Simulation summary

At the TM level, ordered Mg$_{0.25}$Hg$_{0.75}$Se in P-43m, #215 shows a volume of 28.4 Å³/atom.
At the MACE-MPA-0 (machine-learned potential) level, Sc$_{3}$TiSn$_{2}$N$_{2}$ (scandium titanium tin nitride) in P3m1, #156 shows an elastic constant C44 of 71.89 GPa, a Poisson's ratio (Hill average) of 0.228, a longitudinal speed of sound in a polycrystal of 6.011 km/s, a transverse speed of sound in a polycrystal of 3.570 km/s and an elastic Debye temperature of 462.7 K.
According to GGA-PBEsol, ordered SrSe$_{0.8}$Te$_{0.2}$ in Immm, #71 (under uniaxial strain of +3.6% in the [001] direction) has a lowest optical phonon at the zone centre (negative if imaginary) of 56.90 cm⁻¹, a mean electronic relative permittivity of 5.556 and a long-wavelength refractive index (mean over directions) of 2.357.
At the MACE-MPA-0 (machine-learned potential) level, ZrPtNi$_{4}$ intermetallic in F-43m, #216 (remark: without LO-TO splitting) shows a top optical phonon of 320 cm-1.
According to r²SCAN, inverse perovskite InTi$_{3}$N has an elastic constant C11 of 126.1 GPa, an elastic constant C12 of 182.4 GPa and an elastic constant C44 of 26.82 GPa.
According to rVV10, Co$_{2}$CrS$_{4}$ (cobalt chromium sulfide) in P-42m, #111 has a density of states within about 0.2 eV of the Fermi level of 0.770 states/eV per atom, a spin polarisation near the Fermi level of 52.09 % and a largest spin moment on one atom of 0.750 μB.
According to PET-OMat-S (machine-learned potential), C15b Ni$_{4}$YMg has an energy of formation of -0.40 eV/atom.
According to HSE, KSePS in Cc, #9 (at the lattice parameters of KSeAsS) has a calculated band gap of 2.45 eV.
According to HSE, ordered Ge$_{0.5}$Si$_{0.5}$C in P-4m2, #115 (at 10 GPa) has a calculated band gap of 2.30 eV.
At the HSE level, LiCo$_{2}$GaS$_{4}$ (lithium cobalt gallium sulfide) in I-42m, #121 shows a volume of 19.6 Å³/atom.
At the BLYP level, SrNiZnGe2 in I4mm shows a calculated band gap of 0.00 eV.
According to SCAN+rVV10, La$_{2}$YGa intermetallic in P4/mmm, #123 (at the lattice parameters of La$_{2}$YSn) (remark: doubtful) has a density of states within about 0.2 eV of the Fermi level of 0.967 states/eV per atom.
At the PET-OMAD-S (machine-learned potential) level, TaVSn$_{2}$ intermetallic in I4mm, #107 (at 1 GPa) shows a volume of 20.3 Å³/atom.
According to r²SCAN, Y2AsTe in R-3m (on the lattice of Sc2AsTe) (remark: without LO-TO splitting) has a top optical phonon of 262 cm-1.
At the HSE level, V$_{2}$Cu$_{3}$Pd$_{3}$ intermetallic in C222, #21 (remark: not the ground state) shows a net moment of 0.68 μB/atom.
According to HISS, ordered W$_{0.2}$Mo$_{0.8}$C in P-6m2, #187 has a density of states within about 0.2 eV of the Fermi level of 0.127 states/eV per atom.
At the HSE level, ordered Mg$_{0.25}$Cd$_{0.75}$Se$_{0.25}$Te$_{0.75}$ in R3m, #160 ([11-20], [0001] shear strain component = +1.2%) shows a calculated smallest direct gap of 1.635 eV, an energy relative to the unstrained cell of 0.195 meV/atom and a shear stress of 0.157 GPa.
At the HSE level, CuAg$_{2}$PS$_{4}$ in I-4, #82 shows a mean electron mass of 0.24 m_e.
According to GFN1-xTB (tight binding), W3MoSe8 in P-6m2 (-2.4% biaxial strain in the (0001) plane) (remark: doubtful: it relaxed to a cell whose proportions differ from the given one's by over 8%; without LO-TO splitting) has a top optical phonon of 318 cm-1.
According to HISS, Li$_{3}$Cl$_{2}$At in Imm2, #44 has a lowest optical phonon at the zone centre (negative if imaginary) of 59.66 cm⁻¹.
At the EAM (force field) level, D0a Cu$_{3}$Ti (under uniaxial strain of -0.5% in the [100] direction) shows an energy relative to the unstrained cell of 0.179 meV/atom and a uniaxial stress, positive in tension of -0.906 GPa.
According to LAK, NiRhYB$_{2}$C in I-4m2, #119 has a density of states within about 0.2 eV of the Fermi level of 0.199 states/eV per atom.
At the HISS level, TaNbCuAl3 in R3m shows a calculated band gap of 0.00 eV.
At the optB88-vdW level, HfPd$_{5}$ intermetallic in Cmmm, #65 (remark: doubtful: it includes the strain energy of another functional's geometry) shows an energy of formation of -0.64 eV/atom.